* heavily Al-doped Si3Ge (P-4m2) with 0.521% substitution on the Si sublattice (1.9×10²⁰ cm⁻³), ordered alloy, periodic array of neutral dopants, site beside 2 Si and 2 Ge, at the undoped r2SCAN lattice, site symmetry mm2: DFT (r2SCAN) (remark: the same calculation in HSE06 missed its lab check; another form is close in energy, and other methods may prefer it) Δm*_opt/m*_opt due to SOC (undoped host, rigid bands, same p) 13 %